Calculated properties

[PET-OMat-S (machine-learned potential)] tetragonal Mg2HfZrRh2Ga2 in P-4m2: volume = 17.2 Å³ per atom
[BEEF-vdW] trigonal Ag2Zn7 in P-31m, Va_{Ag}⁰, 27-atom host supercell, Zn-rich regime (remark: doubtful: it includes the strain energy of another functional's geometry): defect formation energy = 0.22 eV